Simulation summary

compound	symmetry	functional	absorptive part of the interband relative permittivity at 0.5 eV	absorptive part of the interband relative permittivity at 0.75 eV	absorptive part of the interband relative permittivity at 1 eV	absorptive part of the interband relative permittivity at 1.25 eV	absorptive part of the interband relative permittivity at 1.5 eV	absorptive part of the interband relative permittivity at 2 eV
GdCo2B2	I4/mmm	DFT (r2SCAN)	15	20	26	24	18	17